DFT results

Ti4TaMn5 (P4/mmm) by r2SCAN => reflectance at 450 nm 53 %, reflectance at 550 nm 50 %, reflectance at 633 nm 49 %, reflectance at 650 nm 48 %
Ga₇La₂Ni (#109) by r2SCAN => interband contribution to ε2 at 3 eV 19, interband contribution to ε2 at 5 eV 7.8